Simulation summary

According to PBEsol ΔSCF on r²SCAN+rVV10 geometries, a surface O atom (bonded to H and Hf, and to Si of the adsorbate; donating an H bond to Cl; 0.1 Å above the adsorbate-free surface's top heavy atom) beside reacted SiH3Cl (split into SiH3 (on Hf and O) and Cl (on Hf)) on hydroxylated monoclinic HfO2(-111), with 2.3 terminal OH and 2.3 bridging OH per nm² (coverage 0.76 per nm²) (remark: its lab check passed, but had no case like this; other products may be lower) has an O 1s core-level binding energy (CLBE, from the surface's pre-adsorption vacuum level, aligned to one measured peak) of 537.70 eV and a XPS chemical shift of O 1s from the substrate component of 2.35 eV.
According to r²SCAN ΔSCF on r²SCAN+rVV10 geometries, a surface O atom (bonded to H and Si, and to Sn of the adsorbate; donating an H bond to O; level with the adsorbate-free surface's top heavy atom) beside the adsorbed product of the step Sn-O-H* + HfCl4 → Sn-O-HfCl3* + HCl (earlier: SnCl4 binds at O-H and loses Cl as HCl, then H2O replaces the grafted group's Cl with OH, releasing HCl (three times)) on α-cristobalite SiO2(101) with 4.9 Q³ silanols/nm² (coverage 0.61 × 10¹⁴ cm⁻²) (remark: its lab check passed, but had no case like this; the product may have lower forms) has an O 1s core-level binding energy (CLBE, from the surface's pre-adsorption vacuum level, aligned to one measured peak) of 539.84 eV, a XPS chemical shift of O 1s from the substrate component of 1.87 eV, an initial-state part of BE(O 1s) − BE(substrate O 1s) of 1.91 eV and a final-state contribution to the O 1s core-level shift relative to the substrate peak of -0.04 eV.
According to HSE06 ΔSCF on r²SCAN+rVV10 geometries, an O atom (bonded to Mo) of intact adsorbed MoOCl4 on amorphous Al2O3 with 7.2 OH per nm² (coverage 0.90 per nm²) (remark: its lab check passed, but had no case like this; one small patch, and a learned potential made the glass; the surface is metastable, as it has a lower form; less sure, as electrons probably drifted into a level that the hole pulls down) has an O 1s core-level binding energy (CLBE, from the surface's pre-adsorption vacuum level, aligned to one measured peak) of 537.24 eV and a XPS chemical shift of O 1s from the substrate component of 1.25 eV.
According to r²SCAN ΔSCF on r²SCAN+rVV10 geometries, a surface O atom (bonded to Ga, Zn and In, and to Hf of the adsorbate; 1.7 Å below the adsorbate-free surface's top heavy atom) beside intact adsorbed HfCl4 on clean amorphous InGaZnO4 surface (coverage 0.86 × 10¹⁴ cm⁻²) (remark: its lab check passed, but had no case like this; one small patch, and a learned potential made the glass) has an O 1s core-level binding energy (CLBE, from the surface's pre-adsorption vacuum level, aligned to one measured peak) of 536.49 eV, a XPS chemical shift of O 1s from the substrate component of 0.45 eV, an initial-state part of BE(O 1s) − BE(substrate O 1s) of 0.53 eV and a final-state contribution to the O 1s core-level shift relative to the substrate peak of -0.08 eV.
At the RPBE ΔSCF on r²SCAN+rVV10 geometries level, an O atom (bonded to Mo, and to 3 Mo of the surface) of intact adsorbed MoO2Cl2 on uncovered (110) face of molybdenum (coverage 0.89 × 10¹⁴ cm⁻²) (remark: its lab check passed, but had no case like this; partly dissociated, with a bond stretched by over 18%; at best metastable, as a reacted form is lower) shows an O 1s binding energy (referenced to the Fermi level, calibrated to one measured line) of 530.87 eV.